We ran TM on NbAu4 (I4/m) (-2.4% uniaxial strain along [001], other dimensions held) and found that its DOS within ~0.2 eV of EF is 0.966 states/eV per atom, its total energy per atom referenced to zero strain is 7.179 meV/atom and its stress along the uniaxial loading direction (positive for tension) is -5.508 GPa.
We ran DFT-LDA on cubic Cr2Ti (#227) (-0.5% strain applied along the [111] axis) and found that its DOS within ~0.2 eV of EF is 0.547 states/eV per atom, its total energy per atom referenced to zero strain is 0.274 meV/atom and its stress along the uniaxial loading direction (positive for tension) is -1.050 GPa.
When orthorhombic Al5Ir (#47) is calculated with r²SCAN+SOC, the DOS within ~0.2 eV of EF is 0.361 states/eV per atom.
When orthorhombic BiCdInMg (#47) (-0.8% strain applied along the [001] axis) is calculated with vdW-DF-C09, the DOS within ~0.2 eV of EF is 0.414 states/eV per atom and the ⟨vF⟩ is 9.384 10⁵ m/s.